Simulation summary

DFT-HSE06 gives SrNi$_{2}$Ga$_{2}$ (space group No. 129) (remark: doubtful: it includes the strain energy of another functional's geometry) an E$_{form}$ of -0.38 eV atom⁻¹.
DFT-PBEsol predicts that ordered AgInS0.5Te0.5Se (space group C2) has an E$_{form}$ of -0.34 eV atom⁻¹.
GW (G0W0 from PBEsol) predicts that zinc-blende InP(110) surface (space group No. 216) (18.7 Å film) has a calculated E$_{gap}$ of 1.51 eV. As measured, bulk InP (sphalerite, F-43m) has a band gap of 1.35 eV (at Γ).
rVV10 gives a Se-for-Te substitution (SeTe) (site 2 of 2) in mitrofanovite Pt$_{3}$Te$_{4}$ (space group No. 166) (1 in 16) a substitution energy E$_{sub}$ of 0.09 eV.
DFT-HSE06 predicts that Co$_{4}$PdNi(110) surface (space group No. 38) (6.4 Å film) has an electron work function of 4.25 eV.
DFT (LDA) gives VCr(010) surface (space group No. 65) (10.4 Å film) (remark: doubtful: it includes the strain energy of another functional's geometry) a γ$_{surf}$ of 3.22 J/m².
DFT-PBEsol gives a (110) film of Sr2MgAu (about 8 Å thick (on the ordered crystal's own axes)) a unit cell dimension a of 5.380 Å, a unit-cell parameter b of 8.466 Å, a ⟨d$_{NN}$⟩ of 3.237 Å and an out-of-plane distance between the outermost atoms of 5.479 Å.
DFT-r2SCAN predicts that ScHf$_{4}$Rh$_{5}$ (space group No. 123) has a mean atomic volume of 17.1 Å³/atom.
r2SCAN+D3(BJ) gives a Sn-for-vanadium substitution ($\mathrm{Sn_{V}}$) (site 2 of 2) in Zr$_{3}$V$_{3}$C (space group No. 227) (1 in 12) a density of states N(E) averaged over approximately E$_{F}$ ± 0.4 eV of 1.129 states/eV per atom.
mBEEF gives an As-for-Si substitution (AsSi) in akimotoite (MgSiO$_{3}$) (space group No. 148) (1 in 8) a calculated HOMO-LUMO gap of 0.562 eV.
DFT-PBEsol predicts that a La-for-Ba substitution (LaBa) in BaCu (space group No. 166) (1 in 14) has a density of states N(E) averaged over approximately E$_{F}$ ± 0.4 eV of 0.794 states/eV per atom.
DFT-r2SCAN predicts that SrMo$_{8}$C$_{9}$ (space group No. 9) (middle pair) has a minimum Sr–Sr separation of 4.112 Å.
MACE-MPA-0 (machine-learned potential) gives TaMo$_{6}$(10$\bar{1}$1) surface (space group No. 166) (7.6 Å film) a γ$_{surf}$ of 3.23 J/m².
DFT-r2SCAN predicts that Ca$_{4}$Ag$_{2}$Ga(10$\bar{1}$1) surface (space group No. 166) (4.4 Å film) has a calculated E$_{gap}$ of 0.00 eV.
HSE03 predicts that the (100) surface of Hf2Co2Au (space group P4/mbm) (6.9 Å film) (remark: doubtful: it includes the strain energy of another functional's geometry) has a γ$_{surf}$ of 2.11 J/m².
DFT-PBEsol gives an Al-for-Nb substitution (AlNb) in KNbO$_{3}$ (space group No. 6) (1 in 8) an average nearest-neighbor distance at the 6-coordinate dopant site of 1.959 Å and a volume change per atom of -2.346 %.